Task: estimate the r²SCAN result for MgGaAlSe₂TeS in P1.
Answer: E_f -0.98 eV per atom

Task: estimate the r²SCAN result for Sc₂S₂Te in Immm.
Answer: E_f -1.96 eV per atom